BiRuS [P21/c] was studied in hybrid DFT (HSE06), where its calculated direct band gap equals 1.04 eV and its calculated band gap with SOC equals 0.84 eV.